Calculated properties

PBEsol ΔSCF on r2SCAN+rVV10 geometries predicts that a C atom (in a molecule with no bond to the surface; bonded to H and 2 N; C-N 1.33 to 1.35 Å) of intact adsorbed 1,2,4-triazole on hydroxylated α-Al₂O₃(0001) termination with 15.3 μ-OH/nm² (adsorption density 0.73 nm⁻²) has a C 1s binding energy (referenced to the vacuum level of the adsorbate-free surface, calibrated to one measured line) of 290.84 eV. r2SCAN ΔSCF on r2SCAN+rVV10 geometries predicts that a C atom (in C5HF6O2; bonded to O and 2 C; one of 2 alike) of reacted hexafluoroacetylacetone (enol) (split into C5HF6O2 (on Hf) and H (on O)) on hydroxyl-covered monoclinic HfO₂(001) with a bridging OH density of 7.6 × 10¹⁴ cm⁻² (adsorption density 0.95 nm⁻²) (remark: its lab check passed, but had no case like this; other products may be lower; less sure, as electrons probably drifted into a level that the hole pulls down) has a C 1s binding energy (referenced to the vacuum level of the adsorbate-free surface, calibrated to one measured line) of 292.54 eV. HSE06 ΔSCF on r2SCAN+rVV10 geometries gives a C atom (in a molecule with no bond to the surface; bonded to 3 H and Si) of intact adsorbed SiMe(OMe)3 on low-cristobalite SiO₂ (101) facet terminated by single silanols at 4.9/nm² (adsorption density 0.61 nm⁻²) (remark: its lab check passed, but had no case like this) a C 1s binding energy (referenced to the vacuum level of the adsorbate-free surface, calibrated to one measured line) of 290.91 eV. r2SCAN ΔSCF on r2SCAN+rVV10 geometries predicts that a C atom (bonded to H and 2 O, and to O of the surface) of intact adsorbed HCOOH on hydroxylated wurtzite ZnO(0001), with 5.6 bridging OH per nm² (coverage 0.92 per nm²) (remark: the slab has an unscreened polarization field; the slab's own field lowers the top's lines by roughly 0.2 eV against the substrate's; at best metastable, as a reacted form is lower; a bond of the surface opens) has a C 1s binding energy (referenced to the vacuum level of the adsorbate-free surface, calibrated to one measured line) of 292.36 eV. PBEsol ΔSCF on r2SCAN+rVV10 geometries predicts that a C atom (bonded to O and 2 C, and to Cu of the surface; C-O 1.44 Å, C-C 1.47 to 1.51 Å, C-surface Cu 2.00 Å) of intact adsorbed hexafluoroacetylacetone (enol) on bare Cu(100) slab (adsorption density 0.99 nm⁻²) (remark: its lab check passed, but had no case like this) has a C 1s core-level binding energy (CLBE, Fermi-level reference, aligned to one measured peak) of 285.55 eV.